According to HSE06 hybrid DFT, tetragonal barium sulfate in P4/nmm, No. 129 has a calculated E$_g$ (direct) of 6.51 eV.
At the HSE06 hybrid DFT level, triclinic yttrium metaborate in P-1, No. 2 shows a calculated E$_g$ (direct) of 7.64 eV.
According to HSE06 hybrid DFT, rhombohedral Ac$_3$MgAgAs$_4$ in R3m, No. 160 has a calculated E$_g$ (direct) of 1.07 eV.
At the HSE06 hybrid DFT level, orthorhombic ZrOSe in Pnma, No. 62 shows a calculated E$_g$ (direct) of 2.48 eV and a calculated energy gap including spin-orbit interaction of 2.35 eV.
According to HSE06 hybrid DFT, tetragonal SrLa$_2$MnAl$_2$O$_9$ in P4/nmm, No. 129 has a calculated E$_g$ (direct) of 3.64 eV, a density of 6.32 g/cm³ and an energy relative to the most stable decomposition products of 0 meV per atom.
At the HSE06 hybrid DFT level, orthorhombic Cs$_3$CaInSn$_3$ in Pnma, No. 62 shows a calculated E$_g$ (direct) of 1.20 eV and a calculated energy gap including spin-orbit interaction of 1.19 eV.
According to HSE06 hybrid DFT, Ba3Ru2O9 in R-3c has a calculated E$_g$ (direct) of 0.68 eV.
At the r2SCAN+U level, triclinic Ni$_2$FeF$_7$ in P-1, No. 2 shows a calculated E$_g$ (direct) of 3.39 eV.
At the HSE06 hybrid DFT level, rhombohedral yttrium scandate in R-3, No. 148 shows a calculated E$_g$ (direct) of 6.34 eV.
At the HSE06 hybrid DFT level, cubic cesium germanium iodide in Pm-3m, No. 221 shows a calculated E$_g$ (direct) of 0.86 eV. In the lab, CsGeI3 (R3m) shows a band gap of 1.6 eV.
At the HSE06 hybrid DFT level, LiBaLa5Mo2Tc3O18 in P1 shows a calculated E$_g$ (direct) of 1.89 eV, a density of 6.99 g/cm³ and an energy relative to the most stable decomposition products of 49 meV per atom.
At the HSE06 hybrid DFT level, tetragonal Fr$_2$SrCdAt$_6$ in I4/m, No. 87 shows a calculated E$_g$ (direct) of 2.40 eV.
According to HSE06 hybrid DFT, monoclinic LiCuFeNbO$_5$ in C2, No. 5 has a calculated E$_g$ (direct) of 2.03 eV.
At the HSE06 hybrid DFT level, K7Ba2Ta3Se15 in P21 shows a calculated E$_g$ (direct) of 0.68 eV and a calculated energy gap including spin-orbit interaction of 0.48 eV.
At the r2SCANh level, monoclinic NaAgZr$_2$N$_2$S$_2$ in Pm, No. 6 shows a calculated E$_g$ (direct) of 2.74 eV, a calculated energy gap including spin-orbit interaction of 2.29 eV, a density of 4.95 g/cm³ and an energy relative to the most stable decomposition products of 46 meV per atom.
According to HSE06 hybrid DFT, rhombohedral BaRuF$_6$ in R-3, No. 148 has a calculated E$_g$ (direct) of 2.48 eV.
According to HSE06 hybrid DFT, tetragonal Cu$_2$ZrO$_4$ in I4$_1$/a, No. 88 has a calculated E$_g$ (direct) of 3.31 eV and a calculated energy gap including spin-orbit interaction of 3.15 eV.
At the HSE06 hybrid DFT level, rhombohedral Y$_2$MgZrO$_6$ in R3, No. 146 shows a calculated E$_g$ (direct) of 6.28 eV and a calculated energy gap including spin-orbit interaction of 6.15 eV.
According to HSEsol, monoclinic Cs$_3$Ag$_2$AuBi$_2$ in C2/m, No. 12 has a calculated E$_g$ (direct) of 1.72 eV, a calculated energy gap including spin-orbit interaction of 1.29 eV, a density of 6.85 g/cm³ and an energy relative to the most stable decomposition products of 3 meV per atom.
According to r2SCAN meta-GGA, monoclinic ordered In$_{0.25}$Al$_{0.75}$N in P2$_1$, No. 4 has a calculated E$_g$ (direct) of 3.06 eV.
At the r2SCAN+U level, monoclinic Cu$_3$MnInSnO$_6$ in C2, No. 5 shows a calculated E$_g$ (direct) of 0.96 eV.
At the LAK level, cubic Rb$_2$KP in F-43m, No. 216 shows a calculated E$_g$ (direct) of 1.64 eV and a calculated energy gap including spin-orbit interaction of 1.44 eV.
At the HSE06 hybrid DFT level, MnTi2O6 in I41/amd shows a calculated E$_g$ (direct) of 1.97 eV, a density of 4.17 g/cm³ and an energy relative to the most stable decomposition products of 37 meV per atom.
At the r2SCAN+U level, monoclinic Mo$_3$O$_5$ in P2$_1$/c, No. 14 shows a calculated E$_g$ (direct) of 0.49 eV.